Computed values

Compound & Space group & Theory & Theoretical bandgap energy [eV] \\
\hline
Mo1 Pt1 Ru1 W1 & Pmmm & DFT-HSE06 & 0.00 \\